reaction CH3CH2I* → CH2CH2I* + H* on Ru(0001) precovered with 1.3 hfac per nm², 1.59 nm² cell, hfac: hexafluoroacetylacetonate by RPBE//rev-vdW-DF2 (remark: a reactant or product has no intact minimum; the clean surface's cell may differ in width; the clean surface's value is doubtful; further bonds break past the saddle) → energy of the transition state less that on the clean surface, both relative to the gas -0.05 eV